DFT results

| compound | space group | system | functional | shortest Ti–Ti distance [Å] | smallest separation between any titanium atom and its nearest ruthenium neighbour [Å] | shortest Ru–Ru distance [Å] |
|---|---|---|---|---|---|---|
| Ru | P63/mmc, No. 194 | randomly distributed substitutional Ti on Ru sites, 12.0 per 100 lattice sites | DFT-PBEsol | 2.71 | 2.54 | 2.56 |